Simulation summary

At the RPBE//rev-vdW-DF2 level, CH<sub>3</sub>OH* dissociation into CH<sub>3</sub>* and OH* on Ru(0001) (remark: not checked against measurements) shows a ΔE<sub>r</sub> (each adsorbed species calculated separately) of -0.56 eV.

At the RPBE//rev-vdW-DF2 level, the reaction CH2C(O)CHCCH* → CH2CCHCCH* + O* on Mo(110) (remark: not checked against measurements) shows a ΔE<sub>r</sub> (each adsorbed species calculated separately) of -1.28 eV.